Computed values

trigonal ordered ScSe0.75S0.25 in P-3m1 by r2SCAN → average volume per atom 19.6 Å³/atom
trigonal Hf2Pt4InSn in P-3m1 by r2SCAN → magnetic moment per atom 0.00 μB per atom
tetragonal MgZnTiGeN4 (110) in I-4 by r2SCAN → surface formation energy 1.86 J m-2
AlSbTe in Pnma by r2SCAN+rVV10 → average volume per atom 32.0 Å³/atom
NdBi2 in Cmce by anisotropic Eliashberg theory in r2SCAN → anisotropic Eliashberg Tc (r2SCAN) 0.1 K
defect stannite HgIn2Te4 by r2SCAN+rVV10 → magnetic moment per atom 0.00 μB per atom
trigonal TaMo2 (01-11) in P-3m1 by r2SCAN → work function 4.59 eV
triclinic Cr3TiO6 in P1 by r2SCAN+U → volumetric mass density 4.99 g/cc, E_hull (compound itself excluded from the hull) 19 meV per atom
cubic lithium zinc iodide (Li2ZnI4) in Fd-3m by r2SCAN+rVV10 → volumetric mass density 4.59 g/cc, E_hull (compound itself excluded from the hull) 19 meV per atom, atomisation energy per atom 2.58 eV/atom
cubic TiRuIr6 in Fm-3m by r2SCAN → mean imaginary relative permittivity ε″ due to interband transitions in the 800–2500 nm range 61.0, ⟨σ_abs⟩/V over the 700–1350 nm band for a small sphere in H₂O 2.9 μm² per μm³, ⟨σ_abs⟩/V over the 400–700 nm band for a small sphere in H₂O 7.4 μm² per μm³
SrSnN2 in R-3m by HSE06 → theoretical minimum direct energy gap 2.24 eV
orthorhombic calcium metatantalate (CaTa2O6) in Pbcn by HSE06, on the structure from r2SCAN → optical dielectric constant ε∞ calculated with HSE06 3.84
chalcopyrite BeSiAs2 (116) by r2SCAN → surface formation energy 1.14 J m-2
orthorhombic lithium scandate (LiScO2) in Pnma by r2SCAN+rVV10 → magnetic moment per atom 0.00 μB per atom
orthorhombic YAsSe in Pnma by r2SCAN → average volume per atom 22.4 Å³/atom
tetragonal NiPd3 in I4/mmm by r2SCAN → volumetric mass density 11.20 g/cc, E_hull (compound itself excluded from the hull) 44 meV per atom, atomisation energy per atom 4.22 eV/atom, total density of states (TDOS) at EF 1.07 per eV per atom
orthorhombic Ni3Ge in Pmmn by r2SCAN → bulk modulus B 215 GPa
tetragonal ordered Hf3Te1.5S0.5 in P4mm by PBEsol → rigidity modulus 45 GPa, elastic modulus 110 GPa
cubic Th4Fe3H22 in P-43m by r2SCAN → magnetic moment per atom 0.00 μB per atom
cubic Li2AuSn (110) in F-43m by r2SCAN → surface formation energy 0.75 J m-2
rhombohedral Li10Au3Ge3Te2 in R3m, wavelength: 633, thickness: 10 by r2SCAN, from the optical spectrum → free-carrier plasma energy 3.55 eV
alpha-silver gallium oxide by r2SCAN → magnetic moment per atom 0.00 μB per atom
monoclinic Tl2VO4 in P2_1/m by r2SCAN+U → theoretical minimum direct energy gap 2.41 eV, theoretical fundamental gap including spin–orbit effects 2.38 eV
trigonal KAlSnSb2 in P3m1 by r2SCAN+rVV10 → formation enthalpy -0.32 eV/atom
Ag4AsSe4Cl in P4/n by HSE06 → theoretical band gap Eg 1.26 eV
CaWN2 in R3m by r2SCAN → average volume per atom 11.3 Å³/atom
hexagonal gallium monoxide (GaO) in P6_3/mmc by r2SCAN → rigidity modulus 45 GPa, elastic modulus 112 GPa
orthorhombic ordered W0.5Mo0.5S2 in Pmmn by r2SCAN+rVV10 → rigidity modulus 34 GPa, elastic modulus 85 GPa
trigonal YZrTiN3 (01-13) in P3m1 by PBEsol → surface formation energy 1.77 J m-2
V2Os7C in R3m by r2SCAN → magnetic moment per atom 0.00 μB per atom
rhombohedral CaCdO2 in R-3m by TASK → theoretical energy difference ΔEg between the smallest direct and fundamental band gaps in TASK 0.55 eV
orthorhombic MgNi3O6 in Cmmm by HSE06 → theoretical band gap Eg 1.10 eV